First-principles data

DFT (r2SCAN) predicts that W dopant on the Si lattice site at the Shockley partial with 30° between its line and Burgers vector in Si (space group Fd$\bar{3}$m, No. 227) (Burgers vector 1/6⟨112⟩, line along ⟨110⟩, glide plane (111), core structure: glide set, with its core atoms paired along the line, one defect per 15.4 Å of line) (remark: not checked against measurements) has a +1/0 charge-state transition energy at the dislocation core, referenced to the bulk valence band edge of 0.29 eV and a 0/-1 charge-state transition energy at the dislocation core, referenced to the bulk valence band edge of 0.56 eV. HSE06 on r²SCAN geometries predicts that the C vacancy at the Si core of the vacancy-type Frank partial dislocation in SiC (space group P6$_3$mc, No. 186) (4H polytype, b = 1/4[0001], ξ along ⟨11-20⟩, faulted (0001) plane, lowest-energy core among those searched, 12.3 Å line length per defect) (remark: not checked against measurements) has a 0/-2 charge-state transition energy in the bulk crystal, away from the dislocation, referenced to the bulk valence band edge of 2.74 eV.